[HSE06] GaAlBSb₃ (space group Cm, no. 8): formation enthalpy = 0.03 eV/atom
[r²SCAN] AlO (space group P4₁2₁2, no. 92): ρ_calc = 2.357 g/cc, mean nearest-neighbor separation = 1.772 Å, a-axis length = 5.241 Å, c-axis lattice parameter = 8.821 Å, average distance from the Al site to its 3 nearest neighbors = 1.809 Å